DFT results

Task: estimate the PBEsol result for a (010) film of BeZnS₂ (~12 Å slab cut parallel to the {10-10} planes of the hexagonal parent structure).
Answer: calculated band gap 3.03 eV

Q: What does r2SCAN give for the rhombohedral BaGdO₂ (112̄0) surface [R3̄m] (7.1 Å thick)?
A: The calculated band gap is 0.00 eV.

Q: What does HSE06 give for the hexagonal Sc₂HfZn₆ (101̄0) surface [P6/mmm] (6.4 Å thick)?
A: The calculated band gap is 0.00 eV.

Q: What does HSE06 give for the (100) surface of Ir3Rh [I4/mmm] (3.8 Å film)?
A: The calculated band gap is 0.00 eV.